Calculated properties

r²SCAN+rVV10 with PBEsol's Born charges and ε∞ run on rutile TiO2 with 2 In for Ti and 1 W for Ti in 8 formula units, lowest arrangement found, stress-free, space group Imm2, the ideal rutile cell's axes a ≤ b, single domain at 0 K and fixed strain (remark: this method missed its lab check; the cell is polar, so this may be a frozen ferroelectric's response; undoped rutile TiO2 comes out much too soft) finished: minimum eigenvalue of the total (electronic + ionic) dielectric tensor = 21.8, second-largest eigenvalue of the total (electronic + ionic) dielectric tensor = 56.5, static dielectric constant κ along the highest-permittivity principal axis = 190
r²SCAN+rVV10 with PBEsol's Born charges and ε∞ run on rutile TiO2, (110) film strained 50% of the way to the lattice of RhO2, space group Ima2, the ideal rutile cell's axes a ≤ b, single domain at 0 K and fixed strain (remark: this method missed its lab check; functionals disagree on how polar it is; undoped rutile TiO2 comes out much too soft) finished: minimum eigenvalue of the total (electronic + ionic) dielectric tensor = 263, second-largest eigenvalue of the total (electronic + ionic) dielectric tensor = 300, static dielectric constant κ along the highest-permittivity principal axis = 5890
PBEsol run on perovskite (SrTiO3)_4 containing 1 Ti-site In and 1 O-site F, lowest-energy config. found, stress = 0, SG P1, pseudocubic a ≤ b ≤ c, single domain, 0 K, const. strain (remark: the same calculation in r2SCAN+rVV10 missed its lab check; the cell is polar, so this may be a frozen ferroelectric's response; omits the quantum motion that keeps real SrTiO3 non-polar) finished: minimum eigenvalue of the total (electronic + ionic) dielectric tensor = 38.3, second-largest eigenvalue of the total (electronic + ionic) dielectric tensor = 43.7, static dielectric constant κ along the highest-permittivity principal axis = 105
PBEsol run on perovskite SrTiO3/SrSnO3 (111) superlattice, 2 and 2 cation planes in turn, stress-free, space group Pc, pseudocubic axes a ≤ b ≤ c, single domain at 0 K and fixed strain (remark: the same calculation in r2SCAN+rVV10 missed its lab check; omits the quantum motion that keeps real SrTiO3 non-polar) finished: minimum eigenvalue of the total (electronic + ionic) dielectric tensor = 36.0, second-largest eigenvalue of the total (electronic + ionic) dielectric tensor = 67.4, static dielectric constant κ along the highest-permittivity principal axis = 89.1
LDA run on La-substituted rutile TiO2 (8-f.u. supercell, 2 La_Ti, 1 oxygen vacancy), lowest-energy configuration found, (001) film under 0% biaxial strain, space group P1, ideal rutile axes with a ≤ b, single domain, constant strain, 0 K (remark: the same calculation in r2SCAN+rVV10 missed its lab check; the rutile cell is partly reconstructed; undoped rutile TiO2 comes out much too soft) finished: minimum eigenvalue of the total (electronic + ionic) dielectric tensor = 13.3, second-largest eigenvalue of the total (electronic + ionic) dielectric tensor = 25.2, static dielectric constant κ along the highest-permittivity principal axis = 30.1
PBEsol run on perovskite (SrTiO3)_4 containing 1 Sr-site La and 1 Ti-site Al, lowest arrangement found, (001) film clamped to the lattice of SrMoO3, space group P1, pseudocubic axes a ≤ b, single domain at 0 K and fixed strain (remark: the same calculation in r2SCAN+rVV10 missed its lab check; for one orientation of the dopants; the cell is polar, so this may be a frozen ferroelectric's response; omits the quantum motion that keeps real SrTiO3 non-polar) finished: minimum eigenvalue of the total (electronic + ionic) dielectric tensor = 50.6, second-largest eigenvalue of the total (electronic + ionic) dielectric tensor = 92.1, static dielectric constant κ along the highest-permittivity principal axis = 112
LDA run on Ga-doped rutile TiO2 (3 Ga on Ti sites and 1 on interstitial sites per 16 f.u.), lowest-energy ordering found, stress-free lattice, symmetry P1, ideal rutile axes chosen so that a ≤ b, single domain, mechanically clamped response at 0 K (remark: the same calculation in r2SCAN+rVV10 missed its lab check; the rutile cell can't hold a distortion that may lower it; undoped rutile TiO2 comes out much too soft) finished: minimum eigenvalue of the total (electronic + ionic) dielectric tensor = 36.4, second-largest eigenvalue of the total (electronic + ionic) dielectric tensor = 46.3, static dielectric constant κ along the highest-permittivity principal axis = 52.4
LDA run on perovskite KTaO3, (001) film at +3% biaxial strain, space group Amm2, pseudocubic axes a ≤ b, single domain at 0 K and fixed strain (remark: the same calculation in r2SCAN+rVV10 missed its lab check; the cell is polar, so this may be a frozen ferroelectric's response; the soft mode is very sensitive to the pseudopotentials) finished: minimum eigenvalue of the total (electronic + ionic) dielectric tensor = 24.1, second-largest eigenvalue of the total (electronic + ionic) dielectric tensor = 33.2, static dielectric constant κ along the highest-permittivity principal axis = 34.6
PBEsol run on BaTiO3 (perovskite), (111) film clamped to the lattice of SrRuO3, space group R3m, pseudocubic axes a ≤ b ≤ c, single domain at 0 K and fixed strain (remark: the same calculation in r2SCAN+rVV10 missed its lab check; functionals disagree over twofold along one direction; the cell is polar, so this may be a frozen ferroelectric's response) finished: minimum eigenvalue of the total (electronic + ionic) dielectric tensor = 59.4, second-largest eigenvalue of the total (electronic + ionic) dielectric tensor = 85.0, static dielectric constant κ along the highest-permittivity principal axis = 85.7
LDA run on rutile TiO2 with 1 Si for Ti in 8 formula units, (110) film at +2% biaxial strain, space group P1, the ideal rutile cell's axes a ≤ b, single domain at 0 K and fixed strain (remark: the same calculation in r2SCAN+rVV10 missed its lab check; a very soft mode makes the permittivity uncertain normal to the film; functionals disagree on how polar it is; for one orientation of the dopants; the cell is polar, so this may be a frozen ferroelectric's response; undoped rutile TiO2 comes out much too soft) finished: minimum eigenvalue of the total (electronic + ionic) dielectric tensor = 137, second-largest eigenvalue of the total (electronic + ionic) dielectric tensor = 218, static dielectric constant κ along the highest-permittivity principal axis = 303
PBEsol run on Sr4Ti3O10 member of the Ruddlesden-Popper homologous series, (001) film at -0.5% biaxial strain, space group Cmce, the ideal Ruddlesden-Popper cell's axes a ≤ b, single domain at 0 K and fixed strain (remark: the same calculation in r2SCAN+rVV10 missed its lab check) finished: minimum eigenvalue of the total (electronic + ionic) dielectric tensor = 42.5, second-largest eigenvalue of the total (electronic + ionic) dielectric tensor = 244, static dielectric constant κ along the highest-permittivity principal axis = 268
PBEsol run on Zr-substituted perovskite SrTiO3 (5 Zr on Ti sites per 8 formula units), monodomain at 0 K and constant strain, one unstressed quasi-random configuration, SG P1, pseudocubic lattice parameters a ≤ b ≤ c (remark: the same calculation in r2SCAN+rVV10 missed its lab check; the cell is polar, so this may be a frozen ferroelectric's response; omits the quantum motion that keeps real SrTiO3 non-polar) finished: minimum eigenvalue of the total (electronic + ionic) dielectric tensor = 44.0, second-largest eigenvalue of the total (electronic + ionic) dielectric tensor = 53.0, static dielectric constant κ along the highest-permittivity principal axis = 85.4
PBEsol run on anatase TiO2 with 4 F for O and 1 Ti vacancy in 8 formula units, lowest arrangement found, stress-free, space group P2, the ideal anatase cell's axes a ≤ b, single domain at 0 K and fixed strain (remark: the same calculation in r2SCAN+rVV10 missed its lab check) finished: minimum eigenvalue of the total (electronic + ionic) dielectric tensor = 21.0, second-largest eigenvalue of the total (electronic + ionic) dielectric tensor = 51.9, static dielectric constant κ along the highest-permittivity principal axis = 66.8
PBEsol run on SrTiO3 (perovskite), pseudomorphic (110) layer, in-plane strain εxx = εyy = 0%, R3c, pseudocubic axes b ≥ a, one domain, constant-strain conditions at 0 K (remark: the same calculation in r2SCAN+rVV10 missed its lab check; a very soft mode makes the permittivity uncertain normal to the film; functionals disagree over twofold along one direction; functionals disagree on how polar it is; the cell is polar, so this may be a frozen ferroelectric's response; its symmetry isn't settled; omits the quantum motion that keeps real SrTiO3 non-polar) finished: minimum eigenvalue of the total (electronic + ionic) dielectric tensor = 158, second-largest eigenvalue of the total (electronic + ionic) dielectric tensor = 313, static dielectric constant κ along the highest-permittivity principal axis = 430
PBEsol run on rutile-structured TiO2 with 1 aluminum substituted for titanium and 1 interstitially incorporated hydrogen per 8 formula units, (110) layer lattice-matched by strain to IrO2, lowest in energy of the arrangements tried, space group P1, parent rutile cell axes with a ≤ b, single domain under constant strain at 0 K (remark: the same calculation in r2SCAN+rVV10 missed its lab check; the cell is polar, so this may be a frozen ferroelectric's response; undoped rutile TiO2 comes out much too soft) finished: minimum eigenvalue of the total (electronic + ionic) dielectric tensor = 41.7, second-largest eigenvalue of the total (electronic + ionic) dielectric tensor = 65.9, static dielectric constant κ along the highest-permittivity principal axis = 83.3
PBEsol run on LaAlO3 (perovskite), (110) film at -2% biaxial strain, space group Imma, pseudocubic axes a ≤ b, single domain at 0 K and fixed strain (remark: not checked against measurements) finished: minimum eigenvalue of the total (electronic + ionic) dielectric tensor = 22.3, second-largest eigenvalue of the total (electronic + ionic) dielectric tensor = 24.1, static dielectric constant κ along the highest-permittivity principal axis = 24.1
r²SCAN+rVV10 with PBEsol's Born charges and ε∞ run on rock-salt MgO with 1 Be for Mg in 16 formula units, (111) film at +1% biaxial strain, space group Cm, pseudocubic axes a ≤ b ≤ c, single domain at 0 K and fixed strain (remark: this method missed its lab check; r2SCAN+rVV10 misses the rise in permittivity seen in real (Be,Mg)O films) finished: minimum eigenvalue of the total (electronic + ionic) dielectric tensor = 9.86, second-largest eigenvalue of the total (electronic + ionic) dielectric tensor = 9.98, static dielectric constant κ along the highest-permittivity principal axis = 10.4
LDA run on rutile TiO2 with 2 Ti replaced by Te in a supercell of 8 formula units, single-domain Cm phase at 0 K, one quasirandom cell, lattice parameters fixed at their stress-free values, ideal rutile frame with a ≤ b (remark: the same calculation in r2SCAN+rVV10 missed its lab check; the cell is polar, so this may be a frozen ferroelectric's response; undoped rutile TiO2 comes out much too soft) finished: minimum eigenvalue of the total (electronic + ionic) dielectric tensor = 109, second-largest eigenvalue of the total (electronic + ionic) dielectric tensor = 156, static dielectric constant κ along the highest-permittivity principal axis = 221
r²SCAN+rVV10 with PBEsol's Born charges and ε∞ run on Zr-substituted perovskite CaTiO3 (3 Zr on Ti sites per 8 formula units), monodomain at 0 K and constant strain, one unstressed quasi-random configuration, SG P1, pseudocubic lattice parameters a ≤ b ≤ c (remark: this method missed its lab check; the cell is polar, so this may be a frozen ferroelectric's response; r2SCAN+rVV10 overestimates undoped CaTiO3's permittivity) finished: minimum eigenvalue of the total (electronic + ionic) dielectric tensor = 45.8, second-largest eigenvalue of the total (electronic + ionic) dielectric tensor = 75.8, static dielectric constant κ along the highest-permittivity principal axis = 88.3
r²SCAN+rVV10 with PBEsol's Born charges and ε∞ run on TiO2 in the rutile structure with Er on 1 of the Ti sites and F on 1 of the O sites in 8 formula units, stress-free monoclinic cell (Cm), most stable ordering examined, axes of the rutile prototype with a ≤ b, constant-strain values for one domain at 0 K (remark: this method missed its lab check; the cell is polar, so this may be a frozen ferroelectric's response; undoped rutile TiO2 comes out much too soft) finished: minimum eigenvalue of the total (electronic + ionic) dielectric tensor = 59.2, second-largest eigenvalue of the total (electronic + ionic) dielectric tensor = 80.7, static dielectric constant κ along the highest-permittivity principal axis = 105
r²SCAN+rVV10 with PBEsol's Born charges and ε∞ run on rutile TiO2 with 1 In for Ti and 1 P for Ti in 8 formula units, lowest arrangement found, stress-free, space group Cm, the ideal rutile cell's axes a ≤ b, single domain at 0 K and fixed strain (remark: this method missed its lab check; the cell is polar, so this may be a frozen ferroelectric's response; undoped rutile TiO2 comes out much too soft) finished: minimum eigenvalue of the total (electronic + ionic) dielectric tensor = 66.5, second-largest eigenvalue of the total (electronic + ionic) dielectric tensor = 75.2, static dielectric constant κ along the highest-permittivity principal axis = 126
PBEsol run on CaTiO3 (perovskite), (001) film at +2% biaxial strain, space group Pmn21, pseudocubic axes a ≤ b, single domain at 0 K and fixed strain (remark: the same calculation in r2SCAN+rVV10 missed its lab check; the cell is polar, so this may be a frozen ferroelectric's response; r2SCAN+rVV10 overestimates undoped CaTiO3's permittivity) finished: minimum eigenvalue of the total (electronic + ionic) dielectric tensor = 51.4, second-largest eigenvalue of the total (electronic + ionic) dielectric tensor = 71.0, static dielectric constant κ along the highest-permittivity principal axis = 82.4
PBEsol run on Al-substituted rutile TiO2 (16-f.u. supercell, 2 Al_Ti, 1 oxygen vacancy), most stable candidate in the search, -1% biaxially strained (001) layer with Cm symmetry, rutile prototype axes with b ≥ a, monodomain at 0 K with no strain relaxation (remark: the same calculation in r2SCAN+rVV10 missed its lab check; the rutile cell can't hold a distortion that may lower it; a very soft mode makes the permittivity uncertain normal to the film; functionals disagree on whether it's polar; the cell is polar, so this may be a frozen ferroelectric's response; undoped rutile TiO2 comes out much too soft) finished: minimum eigenvalue of the total (electronic + ionic) dielectric tensor = 67.7, second-largest eigenvalue of the total (electronic + ionic) dielectric tensor = 126, static dielectric constant κ along the highest-permittivity principal axis = 740
LDA run on perovskite (SrTiO3)_4 containing 1 Sr-site La and 1 Ti-site Al, lowest arrangement found, (110) film at -2% biaxial strain, space group Pm, pseudocubic axes a ≤ b, single domain at 0 K and fixed strain (remark: the same calculation in r2SCAN+rVV10 missed its lab check; for one orientation of the dopants; the cell is polar, so this may be a frozen ferroelectric's response; omits the quantum motion that keeps real SrTiO3 non-polar) finished: minimum eigenvalue of the total (electronic + ionic) dielectric tensor = 39.3, second-largest eigenvalue of the total (electronic + ionic) dielectric tensor = 61.5, static dielectric constant κ along the highest-permittivity principal axis = 77.2
r²SCAN+rVV10 with PBEsol's Born charges and ε∞ run on (Sc, P) co-doped rutile TiO2 with 1 Sc and 1 P on Ti sites in 8 formula units, stress-free monoclinic cell (Cm), most stable ordering examined, axes of the rutile prototype with a ≤ b, constant-strain values for one domain at 0 K (remark: this method missed its lab check; the cell is polar, so this may be a frozen ferroelectric's response; undoped rutile TiO2 comes out much too soft) finished: minimum eigenvalue of the total (electronic + ionic) dielectric tensor = 72.4, second-largest eigenvalue of the total (electronic + ionic) dielectric tensor = 86.3, static dielectric constant κ along the highest-permittivity principal axis = 126
LDA run on KNbO3 (perovskite), (001) film at +3% biaxial strain, space group Amm2, pseudocubic axes a ≤ b, single domain at 0 K and fixed strain (remark: the same calculation in r2SCAN+rVV10 missed its lab check; the cell is polar, so this may be a frozen ferroelectric's response) finished: minimum eigenvalue of the total (electronic + ionic) dielectric tensor = 16.2, second-largest eigenvalue of the total (electronic + ionic) dielectric tensor = 24.5, static dielectric constant κ along the highest-permittivity principal axis = 49.9
LDA run on perovskite TbScO3, stress-free, space group Pnma, pseudocubic axes a ≤ b ≤ c, single domain at 0 K and fixed strain finished: minimum eigenvalue of the total (electronic + ionic) dielectric tensor = 21.1, second-largest eigenvalue of the total (electronic + ionic) dielectric tensor = 24.6, static dielectric constant κ along the highest-permittivity principal axis = 27.1
PBEsol run on perovskite SrTiO3/BaTiO3 (110) superlattice, 2 and 2 cation planes in turn, stress-free, space group Pc, pseudocubic axes a ≤ b, single domain at 0 K and fixed strain (remark: the same calculation in r2SCAN+rVV10 missed its lab check; the cell is polar, so this may be a frozen ferroelectric's response; omits the quantum motion that keeps real SrTiO3 non-polar) finished: minimum eigenvalue of the total (electronic + ionic) dielectric tensor = 61.2, second-largest eigenvalue of the total (electronic + ionic) dielectric tensor = 109, static dielectric constant κ along the highest-permittivity principal axis = 166
LDA run on Hf-substituted perovskite BaTiO3 (2 Hf on Ti sites per 8 formula units), one quasi-random cell, stress-free, space group Cm, pseudocubic axes a ≤ b ≤ c, single domain at 0 K and fixed strain (remark: the same calculation in r2SCAN+rVV10 missed its lab check; the cell is polar, so this may be a frozen ferroelectric's response) finished: minimum eigenvalue of the total (electronic + ionic) dielectric tensor = 28.6, second-largest eigenvalue of the total (electronic + ionic) dielectric tensor = 58.3, static dielectric constant κ along the highest-permittivity principal axis = 64.7
r²SCAN+rVV10 with PBEsol's Born charges and ε∞ run on anatase TiO2 with 6 Sn for Ti in 8 formula units, one quasi-random cell, stress-free, space group C2/m, the ideal anatase cell's axes a ≤ b, single domain at 0 K and fixed strain (remark: this method missed its lab check) finished: minimum eigenvalue of the total (electronic + ionic) dielectric tensor = 10.6, second-largest eigenvalue of the total (electronic + ionic) dielectric tensor = 13.8, static dielectric constant κ along the highest-permittivity principal axis = 15.1
LDA run on Ca2TiO4 member of the Ruddlesden-Popper homologous series, stress-free, space group Pbca, the ideal Ruddlesden-Popper cell's axes a ≤ b, single domain at 0 K and fixed strain (remark: the same calculation in r2SCAN+rVV10 missed its lab check) finished: minimum eigenvalue of the total (electronic + ionic) dielectric tensor = 17.5, second-largest eigenvalue of the total (electronic + ionic) dielectric tensor = 58.1, static dielectric constant κ along the highest-permittivity principal axis = 69.5
LDA run on (Er, Ta) co-doped rutile TiO2 with 1 Er and 1 Ta on Ti sites in 8 formula units, stress-free monoclinic cell (Cm), most stable ordering examined, axes of the rutile prototype with a ≤ b, constant-strain values for one domain at 0 K (remark: the same calculation in r2SCAN+rVV10 missed its lab check; the cell is polar, so this may be a frozen ferroelectric's response; undoped rutile TiO2 comes out much too soft) finished: minimum eigenvalue of the total (electronic + ionic) dielectric tensor = 90.2, second-largest eigenvalue of the total (electronic + ionic) dielectric tensor = 107, static dielectric constant κ along the highest-permittivity principal axis = 157